Task: estimate the GGA-PBEsol result for sidorenkite (CMnNa3O7P) (+2% uniaxial strain parallel to [001]).
Answer: electron effective mass m* 0.53 m_e

Task: estimate the GGA-PBEsol result for NaSb [P21/c] (biaxially strained by -0.8% in the (100) plane).
Answer: electron effective mass m* 0.24 m_e

Q: What does GGA-PBEsol give for tetragonal O2Zr (+3.6% uniaxial strain parallel to [110])?
A: The electron effective mass m* is 0.72 m_e.

Task: estimate the PBE+D3(BJ) result for CuAu-ordered AlGaN2.
Answer: electron effective mass m* 0.25 m_e

Task: estimate the GGA-PBEsol result for Ge2SnN4 [Pm].
Answer: electron effective mass m* 0.19 m_e

Q: What does TPSS give for W3MoSe8 [Imm2] (-0.75% biaxial strain in the (010) plane) (remark: doubtful)?
A: The electron effective mass m* is 0.45 m_e.

Task: estimate the RPBE result for cubic Cs3Sb (-1.2% uniaxial strain parallel to [110]).
Answer: electron effective mass m* 0.21 m_e

Q: What does GGA-PBEsol give for gamma-NOTa (biaxially strained by -0.8% in the (001) plane)?
A: The electron effective mass m* is 1.07 m_e.

Q: What does BLYP give for tetragonal NaO3Ta [P4/mbm]?
A: The electron effective mass m* is 0.43 m_e.

Task: estimate the optB88-vdW result for HfO8Ti3 [P-42m].
Answer: electron effective mass m* 1.94 m_e

Task: estimate the GGA-PBEsol result for Al3GaN6Sc2 [Amm2].
Answer: electron effective mass m* 0.40 m_e

Task: estimate the r²SCAN result for Ce3SnO8 [C2/m] (remark: doubtful).
Answer: electron effective mass m* 6.04 m_e

Task: estimate the SCAN result for MgZn4O5 [I-4m2] (at 5 GPa).
Answer: electron effective mass m* 0.23 m_e

Q: What does DFT-LDA give for CsO3Cl [P21/m] (remark: doubtful)?
A: The electron effective mass m* is 2.14 m_e.

Q: What does GGA-PBEsol give for AsGa6P4Sb [Cm]?
A: The electron effective mass m* is 0.09 m_e.

Q: What does GGA-PBEsol give for GeO3Sn [Amm2]?
A: The electron effective mass m* is 0.37 m_e.

Task: estimate the GGA-PBE result for a 2D slab of BiSbSnTe4 (in-plane uniaxial ε = +3%, ⊥ shortest lattice translation, other dimensions kept constant).
Answer: electron effective mass m* 0.11 m_e

Task: estimate the GGA-PBEsol result for Li2NbO6Ta [P4/mmm] (remark: doubtful).
Answer: electron effective mass m* 0.40 m_e

Q: What does r²SCAN give for InN3ScY [P3m1] (+4.5% shear, axes [11-20] and [1-100])?
A: The electron effective mass m* is 0.47 m_e.

Task: estimate the GGA-PBEsol result for a sheet of Sc2Se2Te (+2.4% biaxial strain in its plane).
Answer: electron effective mass m* 0.81 m_e

Task: estimate the r²SCAN result for CdMg4O6Zn [P-3m1].
Answer: electron effective mass m* 0.45 m_e

Q: What does WC give for GaN2Y [R-3m]?
A: The electron effective mass m* is 0.41 m_e.

Task: estimate the RPBE result for GeHfO8Si2 [Immm] (with the lattice vectors of HfSnSi2O8).
Answer: electron effective mass m* 0.26 m_e

Task: estimate the GGA-PBEsol result for CaO6SrTi2 [Fm-3m].
Answer: electron effective mass m* 0.53 m_e